First-principles data

r²SCAN predicts that tungsten at the Σ27 (115)[1-10] symmetric tilt boundary in face-centered cubic copper (solute coverage of one atom per 1.00 nm²) (remark: this method missed its lab check) has a min E_seg vs. substitutional solute in bulk Cu (E_seg < 0: segregation favored) of -0.42 eV.